Cr2F7 (P-1) by r2SCAN (remark: the magnetic order is undecided) => net magnetic moment μ 0.00 μB/atom
Fe$_{2}$Cs$_{7}$Cl$_{11}$ (C2/m) by r²SCAN+U+rVV10 => V/N 31.0 Å³/atom